Calculated properties

When the tetragonal BaMgPF (100) surface (P4/nmm, #129) (slab thickness = 8.6 Å) is calculated with HSE06, the calculated smallest direct gap is 2.203 eV.

We ran HISS on VCu2 (I4/mmm) and found that its calculated band gap is 0.00 eV.